Task: estimate the DFT (r2SCAN) result for the Mössbauer signal from 193Ir nuclei in Sr6IrAu2 [Pnnm].
Answer: Ir quadrupole splitting 0.20 mm/s, Vzz at the Ir nucleus 1.27 ×10²¹ V/m² and Ir quadrupolar asymmetry parameter ηQ 0.46